Q: What does r2SCAN+rVV10 give for LuAgSe2 in I41/amd?
A: The ΔHf is -1.3 eV per atom.